Computed values

crystal  symmetry  case  functional  remark  result  measured
Zn2SnO4  Pbam  -  SevenNet-l3i5 (machine-learned potential)  -  average volume per atom 12.1 Å^3/atom  -
CoNiSi4 (cobalt nickel silicide)  Pmmn  N_{i}×, simulation box of 24 atoms  rSCAN  -  average DOS within approximately ±0.4 eV of the Fermi level 0.157 states/eV per atom  -
rock-salt TiN  Fm-3m  (110) surface, 6.0 Å film  DFT-PBEsol  -  average DOS within approximately ±0.2 eV of the Fermi level 0.537 states/eV per atom  -
Ge3Sn  P-3m1  (10-10) surface, 7.2 Å film, hydrogen-capped  DFT-PBEsol  -  VBM depth below vacuum 4.42 eV  -
Sr2CuO3 (strontium copper oxide)  Immm  (001) slab, d_slab = 12.5 Å  DFT-PBEsol  -  work function 2.14 eV  -
Cs4SnGeI11Cl  Cm  -  DFT-PBEsol  -  average volume per atom 41.2 Å^3/atom  -
Hf2ZrTi2N5 (hafnium zirconium titanium nitride)  Imm2  -  DFT-PBEsol  -  cell parameter a 3.114 angstrom; lattice parameter b 4.422 angstrom; lattice parameter c 15.54 angstrom; density ρ 9.529 g cm⁻³; average nearest-neighbor distance 2.166 angstrom; minimum atomic pair distance r_min 2.095 angstrom  -
In2Ga5As7 (indium gallium arsenide)  P1  In_{As}× (site 2 of 7), simulation box of 28 atoms  revPBE  -  theoretical E_gap (HOMO-LUMO) 0.000 eV  -
In2Al2P3As  Cm  V_{In}× (site 2 of 2), +0.5% biaxial strain in the (001) plane of the ordered structure, 48-atom supercell  DFT-PBEsol  doubtful: the moment doesn't fit the electron count, so bands are partly filled on this k-mesh  net μ_spin per cell 1.497 μ_B; maximum spin magnetic moment on a single atom 0.269 μ_B  -
CrMoN2 (chromium molybdenum nitride)  Pmm2  -  DFT-PBEsol  -  average DOS within approximately ±0.4 eV of the Fermi level 0.631 states/eV per atom  -
Cu2In2SSe3  C2  As_{Se} (site 2 of 2), As doping level: 8.33%  DFT (LDA)  -  theoretical E_gap (HOMO-LUMO) 0.000 eV  -
rutile TiO2  P42/mnm  neutral Ti vacancy, 24-atom cell, O-rich  MACE-MPA-0 (machine-learned potential)  doubtful  formation enthalpy 4.64 eV  -
HfTiO4  Pmn21  (100) surface, 7.8 Å film  DFT-PBE  -  VBM depth below vacuum 7.44 eV  -
romarchite (SnO)  -  freestanding sheet, 2-layer  r²SCAN+rVV10  -  electron affinity χ 3.55 eV  SnO (P4/nmm): electron affinity 3.8 eV (printed film about 4 nm thick, UPS)
Sn2S3Se  Pm  -  PBE+D3(BJ)  -  enthalpy of formation -0.48 eV/atom  -
TaMoS4 (tantalum molybdenum sulfide)  P-6m2  Mo_{Ta}×, supercell size: 24 atoms, reference: pure elements  PET-MAD-S 1.6 (machine-learned potential)  doubtful: it includes the strain energy of another functional's geometry  formation enthalpy 0.42 eV  -